When the (10-10) surface of Li3CeSb2 (P-3m1) (11.8 Å film) is calculated with PBEsol, the work function φ is 3.51 eV.
We ran HSE06 on orthorhombic SrPdIn (001) (Pnma) (16.9 Å thick layer) and found that its work function φ is 2.57 eV.
We ran PBEsol on monoclinic ordered In0.75Al0.25Sb (100) (C2/m) (7.0 Å thick layer) (remark: doubtful) and found that its work function φ is 4.12 eV.
We ran HSE06 on orthorhombic SrLaCo (001) (Cmcm) (9.8 Å thick layer) and found that its work function φ is 2.16 eV.
When the (11-20) surface of Ru2PtNiAl4 (R-3m) (6.3 Å film) is calculated with HSE06, the work function φ is 4.84 eV.
We ran WC on orthorhombic Cu2Al (001) (Cmcm) (10.6 Å thick layer) and found that its work function φ is 4.69 eV.
When tetragonal V2RhGa (100) (I4/mmm) (10.3 Å thick layer) is calculated with PBEsol, the work function φ is 4.69 eV.
When a (101) film of Mg3RhAg2 (about 9 Å thick (on the ordered crystal's own axes)) is calculated with r2SCAN, the work function φ is 3.77 eV.